- Al2 Nb1 Ru4 Ti1 [R-3m]: r2SCAN+D3(BJ)+SOC (remark: doubtful) N(E) within ~0.4 eV of E_F 0.453 states/eV per atom
- NbSnS4 [P-3m1], Sb substituting for S (next to 3 Nb), 6.25% Sb: LAK N(E) within ~0.4 eV of E_F 0.275 states/eV per atom